Computed values

When the etch step (*N)2(*NH)Ge(NH2) + HCl(g) → (*N)2(*NH)GeCl + NH3(g) (HCl replacing NH2; Ge in place of the reacting Si atom) on NH2/NH-terminated β-Si3N4(0001) (6.0 NH2/nm², 6.0 NH/nm²) (lateral cell size: 1.50 nm²) is calculated with transition-state theory on r²SCAN+rVV10 (remark: this method missed its lab check on barriers; a higher saddle may lie on the way; a proton is already shared or passed in the adsorbed state; the saddle covers only a later part of the step), the decadic logarithm of the barrier-crossing rate constant in s⁻¹ from the adsorbed state at 25 °C is -8.9, the decadic logarithm of the barrier-crossing rate constant in s⁻¹ from the adsorbed state at 250 °C is 0.5 and the decadic logarithm of the barrier-crossing rate constant in s⁻¹ from the adsorbed state at 600 °C is 5.6. When the reaction O-H* + (O)2AlEt* → (O)3Al* + C2H6 (later ligand exchange; following O-H* + AlEt3 → O-AlEt2* + C2H6 and then O-H* + O-AlEt2* → (O)2AlEt* + C2H6; the grafted Al is bonded to two O and one OH of the surface) on hydroxyl-covered α-Al2O3(0001) surface bearing 15.3 bridging OH groups nm⁻² (1.37 nm² simulation cell) is calculated with transition-state theory on rev-vdW-DF2//r²SCAN+rVV10 (remark: r2SCAN+rVV10 missed its lab check on barriers), the log10 of the rate constant in s⁻¹ at 100 °C is 0.4, the log10 of the rate constant in s⁻¹ at 200 °C is 3.0, the log10 of the rate constant in s⁻¹ at 300 °C is 4.7 and the log10 of the rate constant in s⁻¹ at 400 °C is 6.0. When the etch step (*Ge)2(*GeH)Ge(OH) + HF(g) + HF(g) → (*Ge)(*GeH)GeF(OH) + *GeH + HF(g) (HF breaking the Ge-Ge back bond, with a second HF as the proton's relay) on Ge(100)-(2×1) fully covered by OH–Ge–Ge–H dimers, all oriented the same way within the row (the Ge whose 2.44 Å bond is severed, initially bonded to O (1.80 Å) and Ge (2.44, 2.45, 2.52 Å), simulation cell of 1.28 nm²) is calculated with transition-state theory on r²SCAN+rVV10 (remark: this method missed its lab check on barriers; the relay never takes the proton), the decadic logarithm of the barrier-crossing rate constant in s⁻¹ from the adsorbed state at 25 °C is -16.9, the decadic logarithm of the barrier-crossing rate constant in s⁻¹ from the adsorbed state at 250 °C is -3.7 and the decadic logarithm of the barrier-crossing rate constant in s⁻¹ from the adsorbed state at 600 °C is 3.4. When the etch step *NH + HCl(g) → Cl (on 2 W) + *NH-H (HCl splitting its H-Cl bond; once the site has reacted with 1 HCl) on bare tetragonal W2N(001), of the β-Mo2N type (in-plane supercell area: 1.46 nm2) is calculated with transition-state theory on rev-vdW-DF2//r²SCAN+rVV10 (remark: not checked against measurements; a barrierless path may exist; a higher saddle may lie on the way; a lower path may exist; its electronic state is in doubt; the reference surface relaxed to a lower form; the saddle covers only a later part of the step; the surface is metastable, as it has a lower form), the log10 of the rate constant of crossing the barrier in s⁻¹ from the start of the path, 25 °C is -13.1, the log10 of the rate constant of crossing the barrier in s⁻¹ from the start of the path, 250 °C is -1.8 and the log10 of the rate constant of crossing the barrier in s⁻¹ from the start of the path, 600 °C is 4.2.